- a free-standing (011) film of 8 cation layers cut from polar orthorhombic (Pca21) Hf0.5Zr0.5O2, polar axis c, Hf and Zr in alternate planes, at +3% biaxial strain, bare, faces named by its polarization as cut: r2SCAN+rVV10 (remark: not checked against measurements; the film left that phase as it relaxed, and what it became depends on the search; the k-mesh can miss a band edge) ionization energy at the positive polar face 6.31 eV, IP (P⁻ surface) 6.32 eV, Eea (positively polarised face) 1.99 eV, electron affinity E_vac − EC on the side with negative bound polarization charge 2.00 eV, calculated VBM–CBM gap (counting any surface states) 4.32 eV